Simulation summary

1. SiH(GeH₃)₂-GeH₃ + H₂SO₅ reaction in water (Si–Ge bond oxidation, cluster model of SiGe), 3 further explicit waters, etchant at 1 mol/L, its parts already together, one-step oxidation: r2SCAN-D4/SMD//B3LYP-D4 (remark: this method missed its lab check; the change with temperature is unreliable; another saddle is lower in this method; ωB97M-V's barriers for Ge and SiGe are far above those from measured etch rates) log10 of the Eyring rate per bond in s⁻¹ (80 °C, 1 mol/L of preassociated etchant) -3.4, log10 of the Eyring rate per bond in s⁻¹ (130 °C, 1 mol/L of preassociated etchant) -2.6
2. amorphous InGaZnO4 with 6.9 OH per nm², N atom (in C8H23N2Si; bonded to 2 C and Si, and to Ga of the surface) of reacted SiH2(NEt2)2 (turned into C8H23N2Si (with H from the slab, on Ga and O)), coverage 0.43 per nm²: HSE06 ΔSCF on r2SCAN+rVV10 geometries (remark: not checked against measurements; one small patch, and a learned potential made the glass; the surface is metastable, as it has a lower form; other products may be lower) core-level N 1s binding-energy shift (relative to N bonded to 2 C and Si in gaseous SiH2(NEt2)2) 0.22 eV
3. amorphous Al2O3 on amorphous SiO2, Si atom (bonded to 4 O at 1.56 to 1.77 Å; 2.6 Å from the defect's centre; 3.9 Å into the amorphous SiO2 from the interface) at an O vacancy (charge +2; 4.8 Å into the amorphous SiO2 from the interface) in a stack: PBEsol ΔSCF on HSE06 geometries (remark: atoms' shifts narrowly missed their lab check; one small model of the interface; atoms move off their sites; the frozen core made Si's shifts 12% too large in test molecules) core-level Si 2p binding-energy shift (relative to the mean line inside the amorphous SiO2 without the defect) 1.59 eV, initial-state part of the Si 2p shift (relative to the mean line inside the amorphous SiO2 without the defect) 1.75 eV, final-state (screening) part of the Si 2p shift (relative to the mean line inside the amorphous SiO2 without the defect) -0.16 eV
4. N3≡Ga• dangling bond near the Si₃N₄/Al₀.₂₅Ga₀.₇₅N polar-face interfaces, 0.6 Å into the Al0.25Ga0.75N from interface 1, the metal face, (0001), of Al0.25Ga0.75N against Si3N4, total charge 0, reaction: Ga-H → bare Ga + H on a nearby anion: RPBE (remark: one path at one site in one model; the products have a lower arrangement; not checked against measurements) reaction energy (final less initial state) 1.46 eV
5. hexagonal La2O3 (P-3m1), Al on La's site next to N on O's site, charge 0, spin 1/2, on the O site with 6 La at a mean 2.73 Å, about Cs symmetry, nucleus: La with 6 O at 2.39 to 2.74 Å and 1 N at 2.43 Å, 2.43 Å from the atom with the most spin: r2SCAN on HSE06 geometries (remark: this charge is never the stable one; the isotropic part lacks core polarization) isotropic ¹³⁹La hyperfine coupling a 290 MHz, axial ¹³⁹La hyperfine coupling b (A∥ = a + 2b) 63.1 MHz
6. α-Al2O3 (R-3c), N on O's site next to a vacancy of O, net spin 0 μB at charge +1 and 1 μB at charge 0: r2SCAN (remark: such barriers missed their lab check, and real ones can be far lower) Marcus capture barrier (electron capture at charge +1) 0.99 eV, classical capture barrier from the configuration-coordinate curves (hole capture at charge 0) 0.63 eV, Marcus capture barrier (hole capture at charge 0) 0.52 eV
7. (553)-oriented TiN surface (Fm-3m, no. 225), unreconstructed, vicinal to Ti-ended (111), second lowest-energy edge termination in PBEsol at midway chemical potentials, whose least coordinated atom is Ti with 2 neighbours, with 0.33 fewer N atoms per period than the crystal and its terraces would have: PBEsol (remark: not checked against measurements) work function 4.1 eV [lab value: TiN (Fm-3m): work function = 4.7 eV]
8. aqueous conversion of [Ru(C10H12N2O8)(H2O)]²⁻ (octahedral, singlet, ligand bound by 2 amine N and 3 carboxyl O) to [Ru(C10H12N2O8)]²⁻ (octahedral, singlet, ligand bound by 2 amine N and 4 carboxyl O), balanced by liquid water; ligand, in any protonation state: ethylenediaminetetraacetate: PBE0-D3(BJ)/SMD//B3LYP-D4 with no outer waters (remark: not checked against measurements) standard Gibbs energy change at 25 °C -9.8 kJ/mol
9. Si-site Ni at the symmetric tilt grain boundary with (114) boundary plane and [1-10] tilt axis in C11b WSi₂, substituting for Si 0.7 Å from the boundary plane, one solute atom per 0.82 nm²: r2SCAN (remark: not checked against measurements) segregation energy from a substitutional site in bulk WSi2 (negative if bound) -1.21 eV
10. ZrC (Fm-3m, no. 225), W diffusing interstitially: r2SCAN Bader charge of W (at the transition state) 0.90 e, magnetic moment of W (at the transition state) 0 μB, relaxation volume (at the transition state) 27.9 Å³, shortest W-C distance (at the transition state) 1.97 Å, shortest W-Zr distance (at the transition state) 2.30 Å
11. interstitial hydrogen near the interfaces of Si₃N₄ with the two polar faces of GaN, 2.5 Å into the GaN from interface 2, the N face, (000-1), of GaN against Si3N4, bonded to 1 N at charge +1, bonded to 2 Ga at charge -1: TASK (remark: one site in one model; shallow levels aren't counted) stable charge with the Fermi level at the VBM of GaN 1 e, stable charge with the Fermi level at the CBM of GaN -1 e
12. zinc-blende ZnSe, Pb_{Zn} defect: DD-RSH-CAM (remark: spin-orbit coupling matters here, and is left out) transition level above valence band (+2/+1) 0.85 eV, transition level below conduction band (+2/+1) 2.23 eV, transition level above valence band (+1/0) 1.34 eV, transition level below conduction band (+1/0) 1.74 eV
13. tetragonal HfO₂, Y_{Hf} defect, with the pure elements as reservoirs: HSE06 (remark: a hybrid suits this metal reservoir poorly; not checked against measurements) formation energy with Fermi level at valence band top (charge +1) 0.58 eV
14. wurtzite AlN (P6₃mc, no. 186), Si_{Al}–Ti_{Al} center, charge +1, spin 1/2, about C1 symmetry, nucleus: Al with 4 N at 1.88 to 1.90 Å, 3.02 Å from the atom with the most spin: PBEsol on HSE06 geometries net spin on the atom (in its Voronoi cell) 0.006 electrons
15. m-ZrO₂, Ta_{Zr}–Vac_{O} center, charge 0, spin 1/2, on the O site with 4 Zr at a mean 2.21 Å, about C1 symmetry, nucleus: Zr with 6 O at 2.04 to 2.31 Å, 3.32 Å from the atom with the most spin: DD-PBE0 on HSE06 geometries (remark: hardly checked against measurements for such a metal; the isotropic part is numerically unsure by about 3 MHz; the isotropic part lacks core polarization) isotropic ⁹¹Zr hyperfine coupling a 8.03 MHz
16. TiO₂(001) (anatase, hydroxylated, terminal OH at 4.7 nm⁻²), O atom (in C6H18N3O3Ti; bonded to O and C, and to Ti of the surface) of the adsorbed product of the step O-Ti(NMe2)3* + O3 → O-Ti(NMe2)2(NMeCH2-OOOH)* (earlier: Ti(NMe2)4 binds at O-H and loses NMe2 as HNMe2), coverage 0.78 per nm²: r2SCAN ΔSCF on r2SCAN+rVV10 geometries (remark: its lab check passed, but had no case like this; the real surface's full reconstruction is left out; the product may have lower forms; less sure, as electrons probably drifted into a level that the hole pulls down) core-level O 1s binding energy (from the vacuum level of the adsorbate-free surface, calibrated to one measured line) 538.64 eV, core-level O 1s binding-energy shift (relative to the substrate's own line) 2.99 eV, final-state (screening) part of the O 1s shift (relative to the substrate's own line) 0.82 eV